Simulation summary

Task: estimate the DFT (r2SCAN) result for Na<sub>2</sub>NpO<sub>3</sub> (C2/m).
Answer: volume per atom 14.2 Å^3/atom

Task: estimate the r²SCAN+rVV10 result for La<sub>12</sub>Sn<sub>5</sub>S<sub>28</sub> (P1).
Answer: volume per atom 24.7 Å^3/atom

Task: estimate the DFT (r2SCAN) result for CoNi<sub>5</sub>Rh<sub>2</sub> (Pbam).
Answer: volume per atom 11.6 Å^3/atom

Q: What does DFT (r2SCAN) give for Y<sub>6</sub>Rh<sub>2</sub>S (P2<sub>1</sub>/c)?
A: The volume per atom is 26.0 Å^3/atom.

Q: What does DFT (r2SCAN) give for TiNi<sub>10</sub>B<sub>3</sub> (Fm-3m)?
A: The volume per atom is 9.9 Å^3/atom.

Task: estimate the r²SCAN+U result for NiRuTeO<sub>6</sub> (P-31c).
Answer: volume per atom 11.0 Å^3/atom

Q: What does DFT (r2SCAN) give for Ni<sub>4</sub>CuAl (P-1)?
A: The volume per atom is 11.0 Å^3/atom.

Q: What does DFT (r2SCAN) give for Mg<sub>2</sub>Ir<sub>2</sub>Zn (P4/mbm)?
A: The volume per atom is 16.5 Å^3/atom.

Task: estimate the r²SCAN+rVV10 result for Rb<sub>2</sub>VTe<sub>3</sub> (P-1).
Answer: volume per atom 39.8 Å^3/atom

Q: What does DFT (r2SCAN) give for Cu<sub>2</sub>BrCl (I-42d)?
A: The volume per atom is 20.9 Å^3/atom.

Q: What does r²SCAN+rVV10 give for SeBr3Cl (Pmn21)?
A: The volume per atom is 31.6 Å^3/atom.

Q: What does r²SCAN+rVV10 give for Bi<sub>16</sub>Te<sub>3</sub> (R-3m)?
A: The volume per atom is 35.3 Å^3/atom.